Computed values

We ran r2SCAN+rVV10 on the hafnium zirconium tin oxide Hf2ZrSnO8 (Pmmm) and found that its orientationally averaged effective hole mass (harmonic average) is 1.787 m_0.
When the potassium sodium antimonide K2NaSb (P63mc) is calculated with r2SCAN (remark: doubtful: the cell and its end members may not have kept one structure), the energy of mixing ΔE_mix (reference states: Na3Sb and K3Sb, both in space group P63/mmc) is 47.16 meV atom⁻¹.
We ran PBE on the Mn-Co compound MnCo (P4/mmm) (remark: doubtful: the cell and its end members may not have kept one structure) and found that its ΔE_mix vs. Fm-3m Mn and Fm-3m Co is 18.76 meV atom⁻¹.
When the neutral Nb vacancy (VNb) (site 2 of 3) in ordered Ta0.25Nb0.75P (Pm) (32-atom cell, chemical potentials of the pure elements) is calculated with PBE, the formation enthalpy is 2.26 eV.
We ran LDA on Janus PtSSe (remark: doubtful: it includes the strain energy of another functional's geometry) and found that its formation energy from the elements is -0.47 eV per atom.
When a (100) slab of Rh-Cu-Al compound RhCuAl4 (I422) (film 9.0 angstroms in thickness) is calculated with PBE (remark: doubtful), the surface energy σ is 1.58 J/m².
We ran HSEsol on a (11-20) slab of ordered Hg0.4Zn0.6S (R3m) (film 7.8 angstroms in thickness) and found that its VBM depth below vacuum is 6.50 eV.
We ran r2SCAN+D3(BJ) on the indium oxide In2O3 (C2/m) (remark: doubtful: it includes the strain energy of another functional's geometry) and found that its formation energy from the elements is -1.76 eV per atom. In the lab, In2O3 (Ia-3) shows a formation enthalpy of -930.9 kJ/mol (298 K).